Computed values

LiIn2SbTe2 [I-4m2], -1.5% biaxial strain in the (110) plane / HSE06 / atomic volume 33.3 Å3/atom
Cd2GeS4 [I-42m, No. 121] / HSE06 / calculated minimum direct band gap 3.168 eV / directionally averaged hole effective mass (harmonic mean) 0.837 mₑ
Bi2O2S (bismuth oxysulphide) [Pnnm, No. 58] / PET-OMAD-S+D3(BJ) (machine-learned potential) (remark: doubtful) / atomic volume 16.8 Å3/atom
CaMg3Se4 [Cm], at 1 GPa / r²SCAN / unit-cell edge length a 13.83 angstrom / cell parameter along the b axis 4.545 angstrom / c-axis lattice parameter 8.108 angstrom / ρ_calc 3.450 g/cc / nearest-neighbor distance averaged over all atoms 2.630 angstrom / minimum first-shell coordination distance d_min of Mg 2.533 angstrom
Al3N2Sb [P3m1, No. 156] / rev-vdW-DF2 / formation energy per atom -0.88 eV atom⁻¹
In5P3As2 [C2, No. 5] / GFN1-xTB (tight binding) (remark: without LO-TO splitting) / top zone-centre optical mode 342 cm^-1
RbNaMg2As2 [P4mm, No. 99] / WC (remark: doubtful: it includes the strain energy of another functional's geometry) / formation energy per atom -0.63 eV atom⁻¹
Ru2Al3 [P-3m1] / optPBE-vdW / density of states within about 0.2 eV of the Fermi energy 0.396 states/eV per atom
Y2Ir2Cd [Immm, No. 71] / PET-OMat-S (machine-learned potential) / lowest zone-centre optic mode frequency (negative when imaginary) 81.28 cm^-1
YLa [P-6m2, No. 187] / LDA / density of states within about 0.2 eV of the Fermi energy 1.780 states/eV per atom / mean Fermi velocity ⟨vF⟩ 2.885 10⁵ m/s
Ta3Au2 [I4/mmm] / mBEEF / atomic volume 17.0 Å3/atom
SnGeTe4 [P-42c, No. 112] / r²SCAN (remark: doubtful: it relaxed to a cell whose proportions differ from the given one's by over 8%) / incompressibility 17 GPa
YCu3P [P4mm, No. 99] / PBEsol / incompressibility 129 GPa
HfMoGe [Pnma], +0.5% uniaxial strain along [010] / r²SCAN / distance from Hf to its farthest first-shell neighbor 3.135 angstrom / ⟨ε⊥⟩ -0.172 %
ZrS3 [P21/m], +2% uniaxial strain along [100] / LDA / lowest zone-centre optic mode frequency (negative when imaginary) 79.17 cm^-1
Ba2Br5 [Ibam, No. 72] / PBEsol / density of states within about 0.4 eV of the Fermi energy 0.196 states/eV per atom